{"formula": "amorphous Hf₀.₅₂Si₀.₃₂La₀.₁₆O₁.₃₉₆N₀.₃₄₉", "xc": "r2SCAN+rVV10", "remark": "a learned potential made the glass", "harmonic specific heat at 100 K [kJ/(kg K)]": 0.137, "harmonic specific heat at 150 K [kJ/(kg K)]": 0.200, "harmonic specific heat at 200 K [kJ/(kg K)]": 0.251, "harmonic specific heat at 250 K [kJ/(kg K)]": 0.291, "harmonic specific heat at 300 K [kJ/(kg K)]": 0.322, "harmonic specific heat at 400 K [kJ/(kg K)]": 0.364}
{"formula": "amorphous Si₀.₈₄Ba₀.₀₆Al₀.₀₅B₀.₀₅O₀.₉₂₅N₀.₆₄₃", "xc": "r2SCAN+rVV10", "remark": "a learned potential made the glass", "harmonic specific heat at 100 K [kJ/(kg K)]": 0.210, "harmonic specific heat at 150 K [kJ/(kg K)]": 0.346, "harmonic specific heat at 200 K [kJ/(kg K)]": 0.465, "harmonic specific heat at 250 K [kJ/(kg K)]": 0.567, "harmonic specific heat at 300 K [kJ/(kg K)]": 0.653, "harmonic specific heat at 400 K [kJ/(kg K)]": 0.783}
{"formula": "amorphous 56ZrO₂-44HfO₂ (mol%)", "xc": "r2SCAN+rVV10", "remark": "a learned potential made the glass; this method failed its lab check; its conductivities tend to be low", "AF thermal conductivity at 300 K [W/(m K)]": 0.934, "α(300 K) [mm²/s]": 0.366}
{"formula": "amorphous La50Lu50 oxynitride with 13% N", "xc": "r2SCAN+rVV10", "remark": "a learned potential made the glass", "minimum thermal conductivity at 300 K (Cahill-Pohl model) [W/(m K)]": 0.67, "Cahill-Pohl minimum thermal conductivity at high temperature [W/(m K)]": 0.71, "compressional wave velocity [km/s]": 4.13, "S-wave velocity [km/s]": 2.06}
{"formula": "amorphous Zn31Mg30In29Ga10 oxide", "xc": "r2SCAN+rVV10", "remark": "a learned potential made the glass", "minimum thermal conductivity at 300 K (Cahill-Pohl model) [W/(m K)]": 1.0, "Cahill-Pohl minimum thermal conductivity at high temperature [W/(m K)]": 1.1, "compressional wave velocity [km/s]": 5.43, "S-wave velocity [km/s]": 2.75}
{"formula": "amorphous 80.2SiO₂-10.2Ta₂O₅-6Y₂O₃-3.6Al₂O₃ (mol%)", "xc": "r²SCAN", "remark": "a learned potential made the glass", "computed E_g including tail states [eV]": 4.082}
{"formula": "amorphous 39.9Ta₂O₅-60.1TiO₂ (mol%)", "xc": "r2SCAN+rVV10", "remark": "a learned potential made the glass; this method failed its lab check; its conductivities tend to be low", "600 K thermal conductivity by the Allen-Feldman (AF) method [W/(m K)]": 0.957}
{"formula": "amorphous Sb₁₈Se₈₂", "xc": "r2SCAN+rVV10", "remark": "a learned potential made the glass; its conductivities tend to be high", "minimum thermal conductivity at 300 K (Cahill-Pohl model) [W/(m K)]": 0.24, "Cahill-Pohl minimum thermal conductivity at high temperature [W/(m K)]": 0.24, "compressional wave velocity [km/s]": 2.09, "S-wave velocity [km/s]": 1.12}
{"formula": "amorphous 62.5ZnO-25In₂O₃-12.5SnO₂ (mol%)", "xc": "r2SCAN+rVV10", "remark": "a learned potential made the glass", "average In Born effective charge Z* [e]": 3.22, "average O Born effective charge Z* [e]": -2.11, "average Sn Born effective charge Z* [e]": 3.93, "average Zn Born effective charge Z* [e]": 2.12}
{"formula": "amorphous Si34Nb33Ta28Pb5 oxide", "xc": "r2SCAN+rVV10", "remark": "a learned potential made the glass; this method failed its lab check; its conductivities tend to be low", "AF thermal conductivity at 300 K [W/(m K)]": 0.623, "α(300 K) [mm²/s]": 0.328}
{"formula": "amorphous 69.2Ta₂O₅-17.8La₂O₃-13.1SiO₂ (mol%)", "xc": "r2SCAN+rVV10", "remark": "a learned potential made the glass; this method failed its lab check; its conductivities tend to be low", "100 K thermal conductivity by the Allen-Feldman (AF) method [W/(m K)]": 0.352, "150 K thermal conductivity by the Allen-Feldman (AF) method [W/(m K)]": 0.467, "200 K thermal conductivity by the Allen-Feldman (AF) method [W/(m K)]": 0.550, "250 K thermal conductivity by the Allen-Feldman (AF) method [W/(m K)]": 0.611, "400 K thermal conductivity by the Allen-Feldman (AF) method [W/(m K)]": 0.716, "500 K thermal conductivity by the Allen-Feldman (AF) method [W/(m K)]": 0.750}
{"formula": "amorphous Ge7Sb6Te80Se7", "xc": "r2SCAN+rVV10", "remark": "a learned potential made the glass", "dens. [g/cm³]": 5.579, "Young modulus [GPa]": 18.404, "⟨CN⟩": 2.393, "average bond distance [angstrom]": 2.776, "formation energy [eV atom⁻¹]": 0.068}
{"formula": "amorphous As₃₁Ge₂₆Ga₁₂Se₃₁", "xc": "r2SCAN+rVV10", "remark": "a learned potential made the glass", "average As Born effective charge Z* [e]": -0.44, "average Ga Born effective charge Z* [e]": 2.42, "average Ge Born effective charge Z* [e]": 1.73, "average Se Born effective charge Z* [e]": -1.92}
{"formula": "amorphous In₄₀O₆₀", "case": "Pt-for-In substitution (Pt_In), averaged over sites", "xc": "HSE06", "remark": "this method failed its lab check; a learned potential made the glass; only 2 of 6 sites gave a value", "(-/2-) CTL above the VBM [eV]": 3.52, "(-/2-) CTL below the CBM [eV]": -1.37, "(2-/3-) CTL above the VBM [eV]": 2.95, "(2-/3-) CTL below the CBM [eV]": -0.80, "(-/3-) CTL above the VBM [eV]": 3.24, "(-/3-) CTL below the CBM [eV]": -1.08}
{"formula": "amorphous Ge₁₁Se₅₂Te₃₇", "xc": "r2SCAN with HSE06's shift", "remark": "a learned potential made the glass; this method failed a lab check: Tauc gap, between like materials", "computed optical band gap (Tauc) [eV]": 0.993}
{"formula": "amorphous Al₄₀O₆₀", "case": "Mo-for-Al substitution (Mo_Al), averaged over sites", "xc": "HSE06", "remark": "this method missed its lab check; a learned potential made the glass", "vertical CTL (+1 → 0) vs. VBM [eV]": 4.89, "unrelaxed charge transition level, energy below E_CBM, +1 → 0 in the +1 geometry [eV]": 0.57, "vertical CTL (0 → +1) vs. VBM [eV]": 1.80, "unrelaxed charge transition level, energy below E_CBM, 0 → +1 in the 0 geometry [eV]": 3.67, "vertical CTL (-1 → 0) vs. VBM [eV]": 2.99, "unrelaxed charge transition level, energy below E_CBM, -1 → 0 in the -1 geometry [eV]": 2.47}
{"formula": "amorphous Ge11Sb10Te79", "xc": "r2SCAN+rVV10", "remark": "a learned potential made the glass", "harmonic specific heat at 500 K [kJ/(kg K)]": 0.204, "harmonic specific heat at 600 K [kJ/(kg K)]": 0.205}
{"formula": "amorphous La₀.₇₅Mg₀.₂₅O₁.₁₂₃N₀.₁₆₈", "xc": "r2SCAN+rVV10", "remark": "a learned potential made the glass; this method failed its lab check; its conductivities tend to be low", "AF thermal conductivity at 300 K [W/(m K)]": 0.741, "α(300 K) [mm²/s]": 0.351}
{"formula": "amorphous 94.7ZrO₂-5.3La₂O₃ (mol%)", "xc": "r2SCAN+rVV10", "remark": "a learned potential made the glass", "harmonic specific heat at 100 K [kJ/(kg K)]": 0.175, "harmonic specific heat at 150 K [kJ/(kg K)]": 0.274, "harmonic specific heat at 200 K [kJ/(kg K)]": 0.350, "harmonic specific heat at 250 K [kJ/(kg K)]": 0.405, "harmonic specific heat at 300 K [kJ/(kg K)]": 0.445, "harmonic specific heat at 400 K [kJ/(kg K)]": 0.494}
{"formula": "amorphous Al₀.₆Si₀.₄O₁.₀₁₆N₀.₄₅₆", "xc": "r2SCAN+rVV10", "remark": "a learned potential made the glass; this method failed its lab check; its conductivities tend to be low", "600 K thermal conductivity by the Allen-Feldman (AF) method [W/(m K)]": 1.63}
{"formula": "amorphous La59Hf31Zr5Te5 oxide", "xc": "r2SCAN+rVV10", "remark": "a learned potential made the glass", "harmonic specific heat at 100 K [kJ/(kg K)]": 0.152, "harmonic specific heat at 150 K [kJ/(kg K)]": 0.216, "harmonic specific heat at 200 K [kJ/(kg K)]": 0.261, "harmonic specific heat at 250 K [kJ/(kg K)]": 0.292, "harmonic specific heat at 300 K [kJ/(kg K)]": 0.314, "harmonic specific heat at 400 K [kJ/(kg K)]": 0.340}
{"formula": "amorphous Ge₁₈Te₈₂", "xc": "r2SCAN+rVV10", "remark": "a learned potential made the glass", "harmonic specific heat at 500 K [kJ/(kg K)]": 0.210, "harmonic specific heat at 600 K [kJ/(kg K)]": 0.211}
{"formula": "amorphous 89La₂O₃-11Al₂O₃ (mol%)", "xc": "r2SCAN+rVV10", "remark": "a learned potential made the glass; this method failed its lab check; its conductivities tend to be low", "100 K thermal conductivity by the Allen-Feldman (AF) method [W/(m K)]": 0.437, "150 K thermal conductivity by the Allen-Feldman (AF) method [W/(m K)]": 0.562, "200 K thermal conductivity by the Allen-Feldman (AF) method [W/(m K)]": 0.638, "250 K thermal conductivity by the Allen-Feldman (AF) method [W/(m K)]": 0.686, "400 K thermal conductivity by the Allen-Feldman (AF) method [W/(m K)]": 0.753, "500 K thermal conductivity by the Allen-Feldman (AF) method [W/(m K)]": 0.772}
{"formula": "amorphous Ge₃₃.₃₃O₆₆.₆₇", "case": "Rh-for-Ge substitution (Rh_Ge), averaged over sites", "xc": "HSE06", "remark": "this method missed its lab check; a learned potential made the glass", "vertical CTL (+1 → 0) vs. VBM [eV]": 2.96, "unrelaxed charge transition level, energy below E_CBM, +1 → 0 in the +1 geometry [eV]": 2.26, "vertical CTL (0 → +1) vs. VBM [eV]": 0.38, "unrelaxed charge transition level, energy below E_CBM, 0 → +1 in the 0 geometry [eV]": 4.85, "vertical CTL (0 → -1) vs. VBM [eV]": 4.45, "unrelaxed charge transition level, energy below E_CBM, 0 → -1 in the 0 geometry [eV]": 0.78}
{"formula": "amorphous Ag₂₄Si₁₇Ge₇Te₅₂", "xc": "r2SCAN+rVV10", "remark": "a learned potential made the glass", "dens. [g/cm³]": 5.967, "Young modulus [GPa]": 33.884, "⟨CN⟩": 3.930, "average bond distance [angstrom]": 2.740, "formation energy [eV atom⁻¹]": 0.031}
{"formula": "amorphous 40.9ZnO-13.6In₂O₃-25SnO₂-20.5MgO (mol%)", "xc": "r2SCAN+rVV10", "remark": "a learned potential made the glass", "mass density ρ_m [g/cm³]": 5.81}
{"formula": "amorphous Si₄₂.₈₆N₅₇.₁₄", "case": "Sc-for-Si substitution (Sc_Si)", "xc": "HSE06", "remark": "this method missed its lab check in oxides; a learned potential made the glass; only 3 of 6 sites gave a value", "standard deviation over sites of the vertical charge transition level above the VBM, charge 0 to -1 [eV]": 0.62}
{"formula": "amorphous 40.1Ta₂O₅-39.4HfO₂-14.6ZrO₂-5.8Nb₂O₅ (mol%)", "xc": "r2SCAN with HSE06's shift", "remark": "a learned potential made the glass", "computed optical band gap (Tauc) [eV]": 4.680, "n(633 nm)": 2.099}
{"formula": "amorphous Hf₀.₇₁Si₀.₂₉O₀.₉₃₈N₀.₇₀₈", "xc": "r2SCAN+rVV10", "remark": "a learned potential made the glass; this method failed its lab check; its conductivities tend to be low", "600 K thermal conductivity by the Allen-Feldman (AF) method [W/(m K)]": 0.862}
{"formula": "amorphous Si47Al29Li17Ba7 oxide", "xc": "r2SCAN+rVV10", "remark": "a learned potential made the glass", "mass density ρ_m [g/cm³]": 2.84}
{"formula": "amorphous Al66Si34 oxide", "xc": "r2SCAN+rVV10", "remark": "a learned potential made the glass", "high-frequency dielectric constant ε_∞": 2.60, "static permittivity ε_s": 6.78}
{"formula": "amorphous ZrO2", "case": "Bi on Zr's site, mean over sites, Fermi level at the valence band's top, against rhombohedral Bi and ω-Zr", "xc": "r²SCAN", "remark": "the same calculation in HSE06 failed its lab check; a learned potential made the glass", "formation energy of the +1 charge state [eV]": 7.48, "formation energy of the 0 charge state [eV]": 8.60, "formation energy of the -1 charge state [eV]": 9.49, "formation energy of the -2 charge state [eV]": 13.37}